Calculated properties

Task: estimate the RPBE result for aluminum(III) oxide (Al$_2$O$_3$) (R$\bar{3}$c) (α-Al2O3 structure type, compressed along [2$\bar{1}$$\bar{1}$0] under uniaxial stress conditions) (remark: not checked against measurements).
Answer: ideal compressive strength (first peak of the true stress) 35.0 GPa and engineering compressive strain at the peak stress 11 %